DFT results

substitutional Si_Hf defect at the (010) 180° domain wall of Pca2_1 Hf0.5Zr0.5O2 (with the tetragonal pattern kept and the polar layers in register, cations ordered in planes that alternate along c, at -2% biaxial strain across the polar axis, charge 0, defect at (0, 0, 0) of the non-polar parent's cell, one defect per 53 Å² of wall, wall moving with oxygen staying in its cation tetrahedron) was studied in r2SCAN+rVV10 (remark: not checked against measurements), where its barrier for the same area of wall without the defect equals 0.116 eV. Within HSE06 on r2SCAN+rVV10 geometries, Cd dopant on the Al sublattice at the (10-10)-plane 180° domain wall in wurtzite AlN (the zigzag inversion boundary IDB*, charge -1, one defect per 93 Å² of wall, wall moving held flat) (remark: not checked against measurements) is found to have a barrier for the same area of wall without the defect of 3.071 eV.